Computed values

Na6Hf2O7 (P-1)
functional: r2SCAN
calculated direct band gap: 3.48 eV
calculated Eg (with SOC): 3.45 eV

Ba4BiOTe (Cmcm, no. 63)
functional: r2SCAN+rVV10
electronic density of states at the Fermi level N(EF): 0.68 per eV per atom

Ag7Zn2InSb2 (Cmmm, no. 65)
functional: r2SCAN
PDOS(EF) of silver 4d orbitals per eV per atom of Ag: 0.045
PDOS(EF) of zinc 3d orbitals per eV per atom of Zn: 0.010
PDOS(EF) of indium 5s orbitals per eV per atom of In: 0.11
PDOS(EF) of indium 5p orbitals per eV per atom of In: 0.41
PDOS(EF) of antimony 5s orbitals per eV per atom of Sb: 0.031
PDOS(EF) of antimony 5p orbitals per eV per atom of Sb: 0.53

Ag6Zn2Al3 (R-3m, no. 166)
functional: r2SCAN
imaginary dielectric function ε2 (interband only) at 0.5 eV: 128
imaginary dielectric function ε2 (interband only) at 0.75 eV: 89
imaginary dielectric function ε2 (interband only) at 1 eV: 67
imaginary dielectric function ε2 (interband only) at 1.25 eV: 34
imaginary dielectric function ε2 (interband only) at 1.5 eV: 25
imaginary dielectric function ε2 (interband only) at 2 eV: 16

LiMnIn4Se8 (R3m, no. 160)
functional: r2SCAN+rVV10
occupied Se 4p band center relative to the Fermi level: -2.66 eV

Zr3Zn (Pm-3n, no. 223)
functional: r2SCAN
imaginary dielectric function ε2 (interband only) at 0.5 eV: 92
imaginary dielectric function ε2 (interband only) at 0.75 eV: 93
imaginary dielectric function ε2 (interband only) at 1 eV: 53
imaginary dielectric function ε2 (interband only) at 1.25 eV: 52
imaginary dielectric function ε2 (interband only) at 1.5 eV: 39
imaginary dielectric function ε2 (interband only) at 2 eV: 24

SrCu2BS4 (I-42m, no. 121)
functional: r2SCAN
PDOS(EF) of strontium 4d orbitals per eV per atom of Sr: 0.060
PDOS(EF) of copper 3d orbitals per eV per atom of Cu: 0.67
PDOS(EF) of boron 2p orbitals per eV per atom of B: 0.045
PDOS(EF) of sulfur 3p orbitals per eV per atom of S: 0.49

CuGaI2Br2 (C2, no. 5)
functional: r2SCAN+rVV10
hole effective mass along [100]: 0.96 m₀
mh* along b: 4.8 m₀
hole effective mass perpendicular to the ab plane: 12 m₀